Simulation summary

PET-OMAD-S (machine-learned potential) predicts that Nb$_3$NiZn in I4mm, No. 107 (uniaxially strained by -1.6% along [100]) has an energy relative to the unstrained cell of 0.768 meV/atom and a uniaxial stress, positive in tension of -1.087 GPa.
MACE-MPA-0 (machine-learned potential) predicts that NiAs-type PdSb (+4.5% equibiaxial strain in (10$\bar{1}$0)) has an energy relative to the unstrained cell of 24.99 meV/atom and a mean in-plane stress, positive in tension of 3.966 GPa.
DFT-PBEsol predicts that In3GaN4 in Pm (-2% biaxial strain in the (001) plane) has an energy relative to the unstrained cell of 9.152 meV/atom and a mean in-plane stress, positive in tension of -5.010 GPa.
GFN1-xTB (tight binding) gives ordered Sn$_{0.25}$Si$_{0.75}$ in R3m, No. 160 (uniaxially strained by -1.5% along [0001]) an energy relative to the unstrained cell of 2.003 meV/atom and a uniaxial stress, positive in tension of -1.823 GPa.
GFN1-xTB (tight binding) gives Ge$_2$Sn in P3m1, No. 156 (-1.5% equibiaxial strain in (0001)) an energy relative to the unstrained cell of 4.189 meV/atom and a mean in-plane stress, positive in tension of -1.470 GPa.
Tersoff (force field) gives ordered Si$_{0.5}$Ge$_{0.5}$ in P$\bar{6}$m2, No. 187 (-1.5% equibiaxial strain in (10$\bar{1}$0)) an energy relative to the unstrained cell of 5.735 meV/atom and a mean in-plane stress, positive in tension of -2.934 GPa.
rigid-ion Morse (force field) predicts that Mg3ZnO4 in R-3m (+1% uniaxial strain along [0001], other dimensions held) has an energy relative to the unstrained cell of 0.956 meV/atom and a uniaxial stress, positive in tension of 3.196 GPa.
PET-OMat-S (machine-learned potential) gives ZrNb$_5$CN$_5$ in P3m1, No. 156 (uniaxially strained by +2% along [11$\bar{2}$0]) an energy relative to the unstrained cell of 5.374 meV/atom and a uniaxial stress, positive in tension of 7.800 GPa.